Bi2 In5 P1 Sb2 (space group R3m) by r2SCAN meta-GGA => formation energy from the elements -0.2 eV per atom